Calculated properties

compound, system, theory, remark, initial-state chemical shift of the O 1s binding energy from its mean in the defect-free film [eV], defect-induced initial-state shift in the O 1s binding energy of the same atom [eV]
amorphous InGaZnO₄ generated with a cooling rate of 3 K/ps, "O atom (bonded to 2 In, 1 Ga and 1 Zn; 3.08 Å from the defect) at an O vacancy holding two H (charge 0; as two H on metals; the missing O was bonded to 1 In, 1 Ga and 2 Zn; nearest metals Ga at 1.9 Å, Zn at 2.2 Å, In at 2.4 Å, Zn at 2.5 Å and Ga at 3.5 Å)", DFT-r2SCAN, not checked against measurements; a learned potential made the glass; with the core hole its sign may differ, -0.03, -0.34